DFT results

## amorphous InGaZnO4 of low density (5.53 g/cm³), O atom (bonded to 1 Ga and 3 Zn at 1.87 to 2.07 Å), defect-free, quenched sample 7
r²SCAN with semicore states results
remark: such values missed their lab check; a learned potential made the glass
¹⁷O quadrupolar coupling constant C_Q: -2.93 MHz